Simulation summary

Crystal; Space group; Case; Theory; Remark; Isotropic ⁵³Cr hyperfine coupling constant [MHz]; Anisotropic hyperfine constant b of ⁵³Cr (A∥ = a + 2b) [MHz]
Si; -; Ga–Cr complex (Ga(Si)–Cr(i)), charge 0, spin 5/2, about C3v symmetry, nucleus: Cr with 9 Si at 2.50 to 2.76 Å and 1 Ga at 2.51 Å, part of the defect and with the most spin; DD-PBE0 on HSE06 geometries; "transition-metal guests' couplings missed their lab check; the orbital term is left out, and may be large"; 14.9; -0.04
monoclinic ZrO2; P21/c; Cr on Zr's site, charge 0, spin 1, about C1 symmetry, nucleus: Cr with 6 O at 1.79 to 2.33 Å, part of the defect and with the most spin; HSE06 hybrid DFT; "transition-metal guests' couplings missed their lab check; the orbital term is left out, and may be large"; 29.2; -12.7
sapphire (Al2O3); -; Cr atom occupying an Al lattice site (CrAl), charge -1, spin 2, about C1 symmetry, nucleus: Cr with 6 O at 1.97 to 2.20 Å, part of the defect and with the most spin; r2SCAN on HSE06 geometries; "transition-metal guests' couplings missed their lab check; the orbital term is left out, and may be large; in a test radical the isotropic part was over 25% off the all-electron value"; 27.6; 7.02
tetragonal GeO2; -; Cr atom occupying a Ge lattice site (CrGe), charge +1, spin 1/2, about D2h symmetry, nucleus: Cr with 6 O at 1.84 to 1.88 Å, part of the defect and with the most spin; PBEsol on HSE06 geometries; "transition-metal guests' couplings missed their lab check; the orbital term is left out, and may be large"; 26.7; 24.1
AlN; -; Cr atom occupying an Al lattice site (CrAl), charge -2, spin 5/2, about C3v symmetry, nucleus: Cr with 4 N at 2.13 to 2.15 Å, part of the defect and with the most spin; PBEsol on HSE06 geometries; "transition-metal guests' couplings missed their lab check; the orbital term is left out, and may be large"; 16.9; 0.04